DFT results

When a surface Al atom (bonded to 3 O, and to N of the adsorbate; 0.5 Å above the adsorbate-free surface's top heavy atom) beside intact adsorbed SiH2(NHtBu)2 on clean (0001) face of Al₂O₃ in the alpha phase (surface coverage 0.73 nm⁻²) is calculated with r2SCAN+rVV10 (remark: partly dissociated, with a bond stretched by over 18%; a bond of the surface opens), the smallest bond length d(Al–O) is 1.71 Å, the longest Al–O bond length is 1.85 Å and the Al–N(ads) bond length is 1.88 Å. When a Zn atom (bonded to 5 O; 2.49 Å from the defect) at interstitial H (charge -1; as a hydroxyl; nearest metals In at 2.4 Å, Zn at 2.5 Å, In at 2.6 Å, Zn at 2.6 Å and Ga at 3.5 Å) in a-In–Ga–Zn–O with cation ratio In:Ga:Zn = 1:1:4 is calculated with HSE06 on r2SCAN geometries (remark: such values missed their lab check; a learned potential made the glass; it may ionize in a larger cell; metals trap two of the electrons, and in HSE06 such forms are almost never as stable as charge +1), the ⁶⁷Zn C_Q is 12.0 MHz. When the reaction of adsorbed H₂O with adsorbed I to form adsorbed HI and adsorbed OH on the Al-terminated (001) surface of θ-phase CuAl₂ is calculated with optB88-vdW//rev-vdW-DF2 (remark: the same calculation in rev-vdW-DF2 missed its lab check), the reaction barrier referenced to the separately adsorbed reactants is 0.67 eV. When the gas-phase ion-pair formation e⁻ + ZrCl2(OMe) → ZrCl2⁻ + OCH3⁺ (rearranged) + e⁻ is calculated with PBE0-D3(BJ)//ωB97X-D3(BJ) (remark: not checked against measurements), the 0 K thermochemical threshold energy is 11.17 eV.